Simulation summary

r2SCAN+rVV10 run on BaSrZnS3 in Pnma finished: conduction-band effective mass along b = 0.30 m_e, electron effective mass along [100] = 0.65 m_e, conduction-band effective mass along c = 0.88 m_e
r2SCAN+U+rVV10 run on CoH2Br2 in C2/m finished: electron effective mass along [100] = 9.0 m_e, conduction-band effective mass along b = 9.0 m_e
r2SCAN meta-GGA run on B4C in Cm finished: conduction-band effective mass at 25° from the normal to the (001) plane = 0.45 m_e, conduction-band effective mass along b = 0.76 m_e, effective electron mass at 25° to the a direction = 1.3 m_e
r2SCAN+rVV10 run on C16H10HgN4S4 in C2 finished: conduction-band effective mass along c = 0.24 m_e, conduction-band effective mass along b = 9.5 m_e